Calculated properties

r2SCAN+rVV10 run on Gd2SnS4 (I-42d) finished: atomic volume = 21.7 Å3/atom
HSE06 run on RaHBr (P-6m2) finished: computed bandgap energy = 4.04 eV